Computed values

With PBE, we obtain for Pb$_{3}$SnCs$_{4}$I$_{12}$ (Pm) a density of 4.815 g/cm³, a mean distance to the nearest neighbour of 3.352 Å, a lattice constant a of 10.89 Å, a lattice constant b of 4.872 Å, a lattice constant c of 18.16 Å and a β of the conventional cell of 90.15 °. With PBE, we obtain for Pb$_{5}$Sn$_{2}$Si (Pm) a density of 6.958 g/cm³, a mean distance to the nearest neighbour of 2.862 Å, a lattice constant a of 8.302 Å, a lattice constant b of 4.759 Å, a lattice constant c of 8.362 Å and a β of the conventional cell of 109.9 °. With r2SCAN, we obtain for SnWSe$_{4}$ (Imma) a density of 6.522 g/cm³, a mean distance to the nearest neighbour of 2.567 Å, a lattice constant a of 7.050 Å, a lattice constant b of 7.980 Å, a lattice constant c of 11.19 Å and a mean distance from Se to its 3 nearest neighbours of 2.661 Å. Calculations on MoWTa$_{2}$S$_{8}$ (Cm) with PBE+D3(BJ) yield a density of 6.966 g/cm³, a mean distance to the nearest neighbour of 2.420 Å, a lattice constant a of 12.38 Å, a lattice constant b of 6.468 Å, a lattice constant c of 5.611 Å and a β of the conventional cell of 107.7 °. With PBEsol, we obtain for NbTaNa$_{2}$O$_{6}$ (C2) a density of 5.108 g/cm³, a mean distance to the nearest neighbour of 2.037 Å, a lattice constant a of 5.154 Å, a lattice constant b of 9.636 Å, a lattice constant c of 5.563 Å and a β of the conventional cell of 101.9 °. With PBEsol, we obtain for InAgRb$_{2}$Br$_{6}$ (Fm$\bar{3}$m) a density of 4.530 g/cm³, a mean distance to the nearest neighbour of 2.922 Å, a lattice constant a of 10.86 Å and a mean distance from Rb to its 12 nearest neighbours of 3.839 Å. With r2SCAN, we obtain for InAl$_{2}$B$_{3}$Sb$_{5}$As (P1) a density of 5.220 g/cm³, a mean distance to the nearest neighbour of 2.322 Å, a lattice constant a of 6.941 Å, a lattice constant b of 6.943 Å, a lattice constant c of 7.123 Å and a mean distance from Sb to its 3 nearest neighbours of 2.442 Å. With PBEsol, we obtain for Mg$_{2}$Na$_{4}$Se$_{3}$S (Fmm2) a density of 2.529 g/cm³, a mean distance to the nearest neighbour of 2.677 Å, a lattice constant a of 9.018 Å, a lattice constant b of 9.031 Å, a lattice constant c of 13.21 Å and a mean distance from Se to its 6 nearest neighbours of 2.783 Å. Calculations on V$_{2}$RuTiO$_{6}$ (R3) with PBE yield a density of 5.593 g/cm³, a mean distance to the nearest neighbour of 1.974 Å, a lattice constant a of 4.969 Å, a lattice constant c of 14.44 Å, a mean distance from Ti to its 6 nearest neighbours of 2.011 Å and a mean distance from Ru to its 6 nearest neighbours of 2.087 Å. Calculations on NbTi$_{3}$Zr$_{2}$ (P$\bar{6}$m2) with r2SCAN yield a density of 6.063 g/cm³, a mean distance to the nearest neighbour of 2.806 Å, a lattice constant a of 4.781 Å, a lattice constant c of 5.796 Å, a mean distance from Ti to its 11 nearest neighbours of 3.015 Å and a mean distance from Nb to its 11 nearest neighbours of 3.070 Å. Calculations on Si2SnC (P31m) with PBEsol yield a density of 4.511 g/cm³, a mean distance to the nearest neighbour of 2.006 Å, a lattice constant a of 6.255 Å, a lattice constant c of 6.091 Å and a mean distance from C to its 4 nearest neighbours of 2.018 Å. With PBE, we obtain for Al$_{2}$ScYO$_{6}$ (R32) a density of 4.692 g/cm³, a mean distance to the nearest neighbour of 1.949 Å, a lattice constant a of 5.235 Å, a lattice constant c of 12.70 Å, a mean distance from Y to its 3 nearest neighbours of 2.196 Å and a mean distance from Sc to its 3 nearest neighbours of 2.078 Å. With PBE, we obtain for NbTaLiNaO$_{6}$ (C2) a density of 4.963 g/cm³, a mean distance to the nearest neighbour of 2.003 Å, a lattice constant a of 5.178 Å, a lattice constant b of 9.736 Å, a lattice constant c of 5.377 Å and a β of the conventional cell of 99.27 °. With PBE, we obtain for Sn$_{2}$GeCSi$_{4}$O$_{16}$ (C2) a density of 3.244 g/cm³, a mean distance to the nearest neighbour of 1.616 Å, a lattice constant a of 16.00 Å, a lattice constant b of 6.989 Å, a lattice constant c of 7.037 Å and a β of the conventional cell of 116.1 °. With PBE+D3(BJ), we obtain for In$_{6}$Te$_{3}$Se$_{2}$S (Cm) a density of 6.175 g/cm³, a mean distance to the nearest neighbour of 2.732 Å, a lattice constant a of 11.97 Å, a lattice constant b of 4.262 Å, a lattice constant c of 14.15 Å and a β of the conventional cell of 109.9 °. Calculations on CdAu3P6 (C2) with PBEsol yield a density of 7.713 g/cm³, a mean distance to the nearest neighbour of 2.287 Å, a lattice constant a of 5.972 Å, a lattice constant b of 14.61 Å, a lattice constant c of 4.730 Å and a β of the conventional cell of 112.0 °. Calculations on ordered InAs$_{0.25}$P$_{0.75}$ (P$\bar{4}$3m) with LDA yield a density of 5.134 g/cm³, a mean distance to the nearest neighbour of 2.538 Å, a lattice constant a of 5.876 Å, a mean distance from As to its 4 nearest neighbours of 2.584 Å and a mean distance from P to its 4 nearest neighbours of 2.531 Å. Calculations on Cd$_{6}$SeS$_{5}$ (Cm) with r2SCAN yield a density of 4.876 g/cm³, a mean distance to the nearest neighbour of 2.552 Å, a lattice constant a of 7.249 Å, a lattice constant b of 12.56 Å, a lattice constant c of 7.249 Å and a β of the conventional cell of 109.5 °. Calculations on scheelite VLuO$_{4}$ with PBEsol yield a density of 7.139 g/cm³, a mean distance to the nearest neighbour of 1.822 Å, a lattice constant a of 4.962 Å, a lattice constant c of 10.95 Å and a mean distance from Lu to its 8 nearest neighbours of 2.310 Å. When VLuO4 (zircon-type, I41/amd) is measured, the density is 6.266 g/cm³ (single crystal, 296 K, X-ray density, single-crystal X-ray diffraction). With PBE, we obtain for Zr$_{3}$HfC$_{2}$N$_{2}$ (C2) a density of 8.383 g/cm³, a mean distance to the nearest neighbour of 2.305 Å, a mean distance from N to its 6 nearest neighbours of 2.327 Å and a mean distance from C to its 6 nearest neighbours of 2.313 Å. Calculations on VTaO$_{5}$ (P2/m) with PBEsol yield a density of 4.727 g/cm³, a mean distance to the nearest neighbour of 1.785 Å, a lattice constant a of 5.419 Å, a lattice constant b of 3.425 Å, a lattice constant c of 11.81 Å and a β of the conventional cell of 91.73 °. Calculations on SnGe$_{2}$Si$_{9}$ (P31m) with PBEsol yield a density of 3.337 g/cm³, a mean distance to the nearest neighbour of 2.384 Å, a lattice constant a of 6.777 Å, a lattice constant c of 6.466 Å, a mean distance from Sn to its 4 nearest neighbours of 2.556 Å and a mean distance from Ge to its 4 nearest neighbours of 2.378 Å. Calculations on NiNaKF$_{6}$ (F$\bar{4}$3m) with r2SCAN yield a density of 3.316 g/cm³, a mean distance to the nearest neighbour of 1.997 Å, a lattice constant a of 7.777 Å, a mean distance from K to its 12 nearest neighbours of 2.754 Å and a mean distance from Na to its 12 nearest neighbours of 2.754 Å. Calculations on tetragonal perovskite TaNaO$_{3}$ with PBEsol yield a density of 7.012 g/cm³, a mean distance to the nearest neighbour of 2.086 Å, a lattice constant a of 5.491 Å, a lattice constant c of 3.958 Å and a mean distance from Ta to its 6 nearest neighbours of 1.980 Å. Experiment gives it a = 5.508, c = 3.882 Å (tetragonal perovskite, powder, sol-gel, 50 nm crystallites, X-ray diffraction). Experiment gives TaNaO3 (Pnma) a density of 7.127 g/cm³ (single crystal). Calculations on Ga$_{4}$Fe$_{2}$WMoGe$_{4}$ (I$\bar{4}$2m) with LDA yield a density of 8.737 g/cm³, a mean distance to the nearest neighbour of 2.496 Å, a lattice constant a of 5.617 Å, a lattice constant c of 11.58 Å, a mean distance from Mo to its 12 nearest neighbours of 2.659 Å and a mean distance from W to its 12 nearest neighbours of 2.665 Å. Calculations on Ga$_{3}$In$_{2}$AlAs$_{6}$ (Cm) with PBEsol yield a density of 5.182 g/cm³, a mean distance to the nearest neighbour of 2.475 Å, a lattice constant a of 7.103 Å, a lattice constant b of 12.30 Å, a lattice constant c of 7.115 Å and a β of the conventional cell of 109.4 °. Calculations on MoWV2O8 (P1) with r2SCAN yield a density of 6.787 g/cm³, a mean distance to the nearest neighbour of 1.911 Å, a lattice constant a of 4.734 Å, a lattice constant b of 5.465 Å, a lattice constant c of 5.501 Å and a mean distance from W to its 6 nearest neighbours of 1.970 Å. Calculations on ordered Hf$_{0.25}$Zr$_{0.75}$O$_{2}$ (P1) with PBE yield a density of 6.969 g/cm³, a mean distance to the nearest neighbour of 2.075 Å, a lattice constant a of 5.088 Å, a lattice constant b of 5.117 Å, a lattice constant c of 5.309 Å and a mean distance from Hf to its 7 nearest neighbours of 2.158 Å. With PBE, we obtain for Sn$_{3}$In (I4/mmm) a density of 7.016 g/cm³, a mean distance to the nearest neighbour of 3.351 Å, a lattice constant a of 4.995 Å, a lattice constant c of 8.934 Å, a mean distance from In to its 12 nearest neighbours of 3.411 Å and a mean distance from Sn to its 12 nearest neighbours of 3.411 Å. Calculations on GaAlNa$_{2}$Si$_{4}$O$_{12}$ (C2) with PBE yield a density of 3.477 g/cm³, a mean distance to the nearest neighbour of 1.736 Å, a lattice constant a of 9.638 Å, a lattice constant b of 8.746 Å, a lattice constant c of 5.320 Å and a β of the conventional cell of 107.8 °. With PBE, we obtain for Al$_{3}$Ga$_{2}$As$_{2}$SbP$_{2}$ (Cm) a density of 3.894 g/cm³, a mean distance to the nearest neighbour of 2.442 Å, a lattice constant a of 21.07 Å, a lattice constant b of 4.060 Å, a lattice constant c of 5.737 Å and a β of the conventional cell of 105.7 °. With PBEsol, we obtain for HfZr2W3N6 (P3) a density of 12.09 g/cm³, a mean distance to the nearest neighbour of 2.110 Å, a lattice constant a of 5.203 Å, a lattice constant c of 5.841 Å, a mean distance from Zr to its 3 nearest neighbours of 2.164 Å and a mean distance from Hf to its 3 nearest neighbours of 2.087 Å.